r2SCAN gives monoclinic Al(H$_{2}$PO$_{2}$)$_{3}$ (C2/c) a distance to the next valence band of 0.00 eV.
r2SCAN+rVV10 predicts that monoclinic xenon(IV) fluoride (XeF$_{4}$) (P2$_{1}$/c) has a distance to the next valence band of 0.49 eV.
r2SCAN+rVV10 predicts that monoclinic Na$_{2}$Au$_{2}$ThTe$_{4}$ (C2/m) has a distance to the next valence band of 0.65 eV.
r2SCAN+rVV10 predicts that monoclinic RbSrCdBr$_{5}$ (C2/c) has a distance to the next valence band of 0.02 eV.
r2SCAN predicts that FrLiPbO3 (P21/m) has a distance to the next valence band of 0.07 eV.
r2SCAN predicts that monoclinic SrZr(PO$_{4}$)$_{2}$ (C2/m) has a distance to the next valence band of 0.15 eV.
r2SCAN gives orthorhombic Be$_{3}$WN$_{4}$ (Pmn2$_{1}$) a distance to the next valence band of 0.10 eV.
r2SCAN+U predicts that BaNi(PO4)2 (P-3) has a distance to the next valence band of 0.00 eV.
r2SCAN+rVV10 gives orthorhombic Ba$_{2}$ZnSb$_{2}$ (Ibam) a distance to the next valence band of 0.00 eV.
r2SCAN gives La2AgS4 (P21/c) a distance to the next valence band of 0.00 eV.
r2SCAN gives Bi14WO24 (P1) a distance to the next valence band of 0.01 eV.
r2SCAN predicts that cubic CuSc$_{5}$Se$_{8}$ (F$\bar{4}$3m) has a distance to the next valence band of 0.00 eV.
r2SCAN gives trigonal SrCa$_{2}$S$_{3}$ (P$\bar{3}$m1) a distance to the next valence band of 0.00 eV.
r2SCAN predicts that monoclinic Na$_{3}$ZrF$_{7}$ (Cm) has a distance to the next valence band of 0.09 eV.
r2SCAN+rVV10 gives FrAs4O6I (P6/mmm) a distance to the next valence band of 1.06 eV.
r2SCAN predicts that triclinic Sb$_{2}$(HPO$_{3}$)$_{3}$ (P$\bar{1}$) has a distance to the next valence band of 0.21 eV.